Calculated properties

Formula  Space group  Theory  Result
TaMoRuCoRh4  No. 38  r2SCAN  mass density 12.76 g/cc; avg. NN distance rNN 2.651 Å; lattice parameter a 4.329 Å; lattice constant b 5.412 Å; length of lattice vector c 9.426 Å; average distance from Co to its 12 nearest neighbors 2.683 Å
MgCdIr2Rh2Al2  P-4m2  r2SCAN  mass density 11.24 g/cc; avg. NN distance rNN 2.643 Å; average distance from Mg to its 8 nearest neighbors 2.631 Å; average distance from Cd to its 8 nearest neighbors 2.681 Å
ZrNi6Pt2  No. 71  r2SCAN  mass density 12.14 g/cc; avg. NN distance rNN 2.550 Å; lattice parameter a 3.585 Å; lattice constant b 7.852 Å; length of lattice vector c 8.100 Å; average distance from Pt to its 12 nearest neighbors 2.615 Å
Ba4In4As3P  No. 6  r2SCAN  mass density 5.508 g/cc; avg. NN distance rNN 2.872 Å; lattice parameter a 7.878 Å; lattice constant b 5.063 Å; length of lattice vector c 9.558 Å; angle β between the conventional lattice vectors a and c 90.49 deg